DFT results

[r2SCAN+rVV10] SiMe3(NHSiMe3) adsorbed on Ru(0001), with a full layer of H in fcc hollows, coverage 0.99 per nm², intact: minimum non-bonding separation of adsorbate H from surface Ru = 2.97 Å